Within rSCAN, PdCd in Pm-3m (remark: doubtful) is found to have a Fermi-surface average of vF of 8.371 10⁵ m/s.
Within WC, Pb1 Sn2 Te4 Zn1 in P4mm (under 8 GPa) is found to have a density of states within about 0.2 eV of the Fermi energy of 0.242 states/eV per atom.
Within DFT (LDA), Cr1 Ni3 in Pmmn is found to have a net magnetic moment μ of 0.00 μB per atom.
Within SOGGA, Ga5Al2N7 in Imm2 (Imm2 order with 43% unlike pairs) is found to have a calculated direct gap Eg,dir of 2.138 eV.
Within DFT (r2SCAN), LaLuCu2O5 in Cm (+1.2% uniaxial strain along [010]) is found to have a volume per atom of 13.0 Å³ per atom.
A15 V₃Al was studied in HISS, where its density of states within about 0.2 eV of the Fermi energy equals 1.120 states/eV per atom.
Within BLYP, Co1 Ir9 Ru2 in P4/mmm (under 1.5 GPa) is found to have a density of states within about 0.4 eV of the Fermi energy of 1.040 states/eV per atom, a degree of spin polarisation around EF of -1.15 % and a maximum site-projected spin moment of 0.671 Bohr magnetons.
Ni2 Zn1 in Immm was studied in DFT (PBEsol), where its formation energy from the elements equals -0.14 eV/atom.
Within OFR2, S2 Ta1 Te2 W1 in P3m1 ((0001)-plane biaxial strain: -3.6%) (remark: doubtful: the average over energy may be far from the value at the Fermi level itself, and can even change the other way) is found to have a density of states within about 0.4 eV of the Fermi energy of 0.512 states/eV per atom.
Cs6 O1 Se2 in P3̄m1 (fixed Rb₆OSe₂ cell) was studied in MS2, where its CBM effective mass equals 0.67 m_0.
SrPdNiZn5 in Imm2 was studied in AM05 (remark: doubtful: it includes the strain energy of another functional's geometry), where its formation energy from the elements equals -0.18 eV/atom.
Within DFT (r2SCAN), Ga1 Ir2 Ti1 in Fm3̄m is found to have a density of states within about 0.2 eV of the Fermi energy of 1.221 states/eV per atom and a Fermi-surface average of vF of 1.885 10⁵ m/s.
Within HSE06+D3, Al1 Cl6 Y1 in C2 ((001)-plane biaxial strain: +2%) (remark: doubtful: two programs disagree under rev-vdW-DF2) is found to have a CBM effective mass of 1.19 m_0.
Within DFT (r2SCAN), Ge1 O7 Sn1 Y2 in Cm is found to have a CBM effective mass of 0.46 m_0.
RbCaH3 in Pm-3m (+2.4% biaxial strain in the (001) plane, other dimensions held) was studied in GW (G0W0 from PBE), where its calculated band gap Eg equals 5.77 eV.
Within MS-B86bl, Ag2 Au3 Cu4 Sn3 in P3m1 (remark: doubtful: it includes the strain energy of another functional's geometry) is found to have a formation energy from the elements of 0.01 eV/atom.
Ir1 N2 in P2₁/c ([010] axis strained by +1%, remaining dimensions unchanged) was studied in DFT (r2SCAN), where its hole effective mass (harmonic mean over directions) equals 0.379 m_0, its total energy per atom referenced to zero strain equals 2.268 meV atom⁻¹ and its uniaxial normal stress (compression negative) equals 8.217 GPa.
Within MACE-MPA-0 (machine-learned potential), C2 O6 Sr1 Zn1 in R3̄ is found to have a formation energy from the elements of -2.01 eV/atom.
Co2 Cu3 Mo1 in P6̄m2 was studied in mBEEF, where its density of states within about 0.2 eV of the Fermi energy equals 0.592 states/eV per atom, its degree of spin polarisation around EF equals -26.51 % and its maximum site-projected spin moment equals 1.956 Bohr magnetons.
Cs1 O8 Sc1 Se2 in P3̄m1 (fixed ScTlSe₂O₈ cell) was studied in DD-RSH-CAM, where its energy at which optical absorption first reaches 10 per micrometre equals 9.310 eV, its reflectance R at λ = 589 nm equals 4.866 %, its index of refraction at 589 nm equals 1.566, its extinction coefficient κ (λ = 589 nm) equals 0.000, its index of refraction at 193 nm equals 1.679 and its extinction coefficient κ (λ = 193 nm) equals 0.000.
Within DFT (PBEsol), Fe4 Mn1 Ni1 Pt2 in Pm (remark: doubtful: it relaxed to a cell whose proportions differ from the given one's by over 8%) is found to have a density of states within about 0.4 eV of the Fermi energy of 1.142 states/eV per atom, a degree of spin polarisation around EF of -9.90 %, a maximum site-projected spin moment of 2.934 Bohr magnetons and an energy relative to the Pmmm ordering of 105.9 meV atom⁻¹.
Cd2SSe in P3m1 (+1.12% shear strain between [11-20] and [1-100]) was studied in DFT (LDA), where its CBM effective mass equals 0.07 m_0.
Within vdW-DF2, H6 Rb2 Si1 in Fm3̄m ((111)-plane biaxial strain: -2%) is found to have a hole effective mass (harmonic mean over directions) of 1.462 m_0.
Co2 In1 Ni2 U1 in Pm was studied in DFT (r2SCAN), where its density of states within about 0.4 eV of the Fermi energy equals 1.029 states/eV per atom and its energy relative to the Imm2 ordering equals -2.808 meV atom⁻¹.